Computed values

| Formula | Symmetry | Method | Remark | Result |
|---|---|---|---|---|
| cubic Ni$_4$TiGeO$_8$ | F$\bar{4}$3m | r²SCAN+U and HSE06 | signs depend on the cell's orientation | piezoelectric matrix element d$_{14}$ (strain-charge form) 0.3 pC/N |
| Sn(PF6)F | P1 | r²SCAN+rVV10 and r²SCAN | signs depend on the cell's orientation | piezoelectric stress coefficient e$_{11}$ -0.95 C/m2; piezoelectric stress coefficient e$_{12}$ -0.18 C/m2; piezoelectric stress coefficient e$_{13}$ -0.17 C/m2; piezoelectric stress coefficient e$_{14}$ 0.07 C/m2; piezoelectric stress coefficient e$_{15}$ 0.14 C/m2; piezoelectric stress coefficient e$_{16}$ -0.11 C/m2 |